phosphosilicate glass (P/Si molar ratio 0.125, simulated as Si32P4O74), reaction P-O + CH3OH → P-OCH3 + H-O of one molecule with one P-O bond, at one 1.58 Å bond picked as typical, with the attacked P bonded to 4 O, and the leaving O to 2 P at an angle of 132° to the bond, at the transition state by r2SCAN+rVV10 (remark: the glass is a bond-switching model; other bonds change too; the highest of 2 saddles; the H passes by way of another atom) -> Bader charge of the attacked P 3.73 e, Bader charge of the leaving O -1.47 e, Bader charge of the molecule's O -1.35 e, Bader charge of the transferred H 0.68 e